| Compound | Symmetry | Case | Theory | Remark | Result |
|---|---|---|---|---|---|
| Ta3NbRu4 | P4/mmm | - | SOGGA | - | electronic density of states near the Fermi level (within about 0.4 eV) 0.826 states/eV per atom |
| Cs3AuGe4 | Pmmn | (100) surface, 14.2 Å film | r2SCAN | - | calculated minimum vertical band gap 0.825 eV |
| wurtzite-derived Mg2SbN3 (110) | - | 15.4 Å thick layer | PBEsol | - | EA 4.3 eV |
| Sc3CrS6 | #148 | - | PBEsol+DMFT | - | largest long-lived d-shell local moment in the paramagnetic state 3.081 Bohr magnetons; largest instantaneous d-shell magnetic moment 3.297 Bohr magnetons |
| CdO | P63/mmc | (0001) surface, 4.7 Å film | r2SCAN+rVV10 | - | EA 4.6 eV |
| Ca2AgSbS4 | #10 | - | LDA | - | calculated bandgap energy 0.9 eV |
| NiCu | R-3m | - | PBEsol | - | electronic density of states near the Fermi level (within about 0.4 eV) 1.020 states/eV per atom; spin polarization near EF -19.28 %; maximum site-projected spin moment 0.488 Bohr magnetons |
| HfTi2VO8 | #71 | - | PBEsol | - | calculated bandgap energy 0.0 eV |
| Cu8Sn (001) | #139 | 7.4 Å thick layer | HISS | - | calculated bandgap energy 0.0 eV |
| IrRh5Al6 | #12 | - | r2SCAN+SOC | - | electronic density of states near the Fermi level (within about 0.4 eV) 0.312 states/eV per atom |
| MgLa3Al2 | #164 | neutral Al vacancy defect (Vac(Al)) (site 3 of 3), supercell size: 48 atoms | HSE06 | - | electronic density of states near the Fermi level (within about 0.4 eV) 0.617 states/eV per atom |
| ordered Sn0.25Si0.75 | #156 | Sb substitutional on Si (Sb(Si)) (site 3 of 9), 1/27 substitution | PBEsol | - | substitutional energy 0.6 eV |
| Rb2TeBr4I2 | #87 | Se substitutional on Br (Se(Br)), 1/20 substitution | HSE06 | - | lattice parameter a 8.010 angstrom; mean distance between the dopant and the closest atom 2.579 angstrom; per-atom volume change ΔV/V0 0.128 % |
| V2CS | #166 | - | TM | - | electronic density of states near the Fermi level (within about 0.4 eV) 0.679 states/eV per atom |
| perovskite InCrO3 (100) | - | 8.0 Å thick layer | HISS | not the ground state; doubtful: it includes the strain energy of another functional's geometry | specific surface energy 1.8 J/m² |
| La5Ir2Zn5 (100) | #12 | 5.7 Å thick layer | HSE06 | - | electronic density of states near the Fermi level (within about 0.2 eV) 0.513 states/eV per atom |
| ordered CdS0.75Se0.25 | #12 | Br substitutional on S (Br(S)) (site 2 of 2), 1/12 substitution | r2SCAN | - | lattice parameter a 13.01 angstrom; b lattice parameter 3.922 angstrom; cell parameter along the c axis 6.784 angstrom; avg. dopant–NN distance (6 neighbors) 2.949 angstrom; per-atom volume change ΔV/V0 1.649 % |
| ScCoCuSn | #216 | neutral Cu vacancy defect (Vac(Cu)), supercell size: 32 atoms | r2SCAN | doubtful: the cells may differ in a second way, such as a distortion that only some of them made, so their differences needn't come from the stated change | electronic density of states near the Fermi level (within about 0.4 eV) 0.498 states/eV per atom |
| Sr2CaIn2As4 | #2 | neutral Ca vacancy defect (Vac(Ca)), 36-atom supercell, elemental reference states | r2SCAN | doubtful: the cell's symmetry or starting geometry may have kept it from a lower structure | ΔEf 3.3 eV |
| Zr2AuB2 (110) | #65 | 12.2 Å thick layer | PET-MAD-S 1.6 (machine-learned potential) | - | specific surface energy 2.5 J/m² |
| ZrPd5Ag2 (100) | #139 | 6.0 Å thick layer | PET-MAD-S 1.6 (machine-learned potential) | - | specific surface energy 1.7 J/m² |
| PtAu2 | #139 | Fe substitutional on Pt (Fe(Pt)), 1/9 substitution | optB88-vdW | doubtful | electronic density of states near the Fermi level (within about 0.4 eV) 0.541 states/eV per atom; total spin moment ms of the cell 3.549 Bohr magnetons |
| V2GaC | #194 | Cl substitutional on C (Cl(C)), 1/8 substitution | r2SCAN | - | lattice parameter a 2.961 angstrom; cell parameter along the c axis 12.77 angstrom; avg. dopant–NN distance (6 neighbors) 2.174 angstrom; per-atom volume change ΔV/V0 2.872 % |
| Ba2SrCl6 | #189 | Se substitutional on Cl (Se(Cl)) (12-fold site), 1/36 substitution | r2SCAN+D3(BJ)-ATM | - | total spin moment ms of the cell 1 Bohr magnetons; maximum site-projected spin moment 0.726 Bohr magnetons |